Calculated properties

Compound	Symmetry	Case	Functional	Remark	Result
(111)-oriented germanium in which every top surface atom carries one H atom	-	etch step (*Ge)GeH3 + H2O(g) → *GeH + GeH3(OH)(g) (H2O breaking the last Ge-Ge back bond), 1.25 nm² cell	rev-vdW-DF2//r²SCAN+rVV10	r2SCAN+rVV10 missed its lab check on barriers	intrinsic activation barrier (referenced to the adsorbed reactants) 1.43 eV; energy of the transition state with respect to the infinitely separated reactants 1.31 eV; reverse activation energy relative to the adsorbed products 0.99 eV; largest forward energy span between any two states of the reaction profile, including desorption 1.43 eV
gas-phase reaction BI(CH3)2 + HI → BI2CH3 + CH4	-	-	CCSD(T)//ωB97X-D3(BJ)	-	ΔH_rxn at 298 K -54.2 kJ/mol
tetragonal Nb4N3	I4/mmm	vacancy-assisted vanadium migration, on Nb's site, paired with a vacancy of Nb	RPBE on r²SCAN geometries	not checked against measurements; activation energies built on it missed their lab check	migration barrier within the (001) plane 3.03 eV; upper bound on the migration barrier for three-dimensional diffusion 3.80 eV; energy of the highest solute–vacancy exchange transition state above the lowest-energy solute–vacancy pair 2.69 eV
amorphous indium gallium zinc oxide with an atomic ratio of In:Ga:Zn = 5:1:6	-	O atom (bonded to 3 In and 1 Zn; 3.60 Å from the defect) at an O vacancy holding one H (charge +1; as H on metal; the missing O was bonded to 2 In and 2 Zn; nearest metals In at 1.8 Å, In at 2.1 Å, Zn at 2.4 Å, Zn at 2.7 Å and Zn at 2.9 Å)	r2SCAN	not checked against measurements; a learned potential made the glass; includes a lasting rearrangement of the glass; without the cell's charged background, about 0.2 eV higher per unit of positive charge; with the core hole its sign may differ	initial-state O 1s binding energy relative to the average for oxygen in the defect-free film 0.02 eV; change in the atom's initial-state O 1s binding energy on introducing the defect 0.06 eV
amorphous In-Zn oxide (In:Zn = 1:5)	-	In atom (neighbours O at 2.07, 2.17, 2.23, 2.41 and 2.45 Å; H at 1.78 Å; nearest metal Zn at 2.98 Å; 1.78 Å from the defect) at interstitial H (charge -1; as H on metal; nearest metals In at 1.8 Å, Zn at 2.7 Å, In at 2.8 Å, Zn at 2.9 Å and Zn at 2.9 Å)	LAK ΔSCF on r²SCAN geometries	not checked against measurements; a learned potential made the glass; usually not the lowest form at this charge; includes a lasting rearrangement of the glass; without the cell's charged background, about 0.2 eV higher per unit of positive charge	In 3d core-level shift (CLS) from the mean In binding energy in the pristine film -0.12 eV
breaking of the Zr-O bond in a cluster model of ZrO2, Zr(OH)3-OZr(OH)3, on reaction with F⁻ in the aqueous phase	-	no further explicit waters, etchant at 1 mol/L, a path on which the metal first binds the new group	r²SCAN-D4/SMD//B3LYP-D4	this method missed its lab check; the metal has fewer neighbors than in many solids, so may react far more easily than its film; the metal may hold too few waters; with so few waters the barrier may be far off; ωB97M-V's barriers on metals are below measured ones; forms with a further bridge, which can be much lower, were left out	Gibbs free energy barrier at 25 °C (largest rise from the reactants or any preceding minimum) 86.8 kJ/mol; log10 k (Eyring, per bond, k in s⁻¹, 25 °C, 1 M etchant) -2.4
cleavage of SiHCl3* into SiCl3* + H* on a NiSi2(111) slab terminated by Si and pre-covered by 7.8 CO per nm²	-	1.15 nm² cell	optB88-vdW//rev-vdW-DF2	the same calculation in rev-vdW-DF2 missed its lab check on clean surfaces' barriers; the surface itself rearranges; the layer rearranges into a lower form than its reference; the layer has a lower arrangement that the search missed; counts from the reactant's rearranged layer; the top may be too high, as its layer is in a higher form than the reactant's; the layer is metastable; only an estimate, as no saddle converged	ETS − EIS, with the adsorbed reactant as initial state 2.17 eV
amorphous phase of LaAlO3	-	reaction Al-O + CH3OH → Al-OCH3 + H-O of one molecule with one Al-O bond, at one 1.72 Å bond picked for a low transition state, with the attacked Al bonded to 4 O, and the leaving O to 1 Al and 2 La at angles of 103° and 143° to the bond	PBE0-D3(BJ) on r²SCAN+rVV10 geometries	a learned potential made the glass; the attacked bond doesn't fully break	theoretical supercell band gap at Γ in the product state 6.03 eV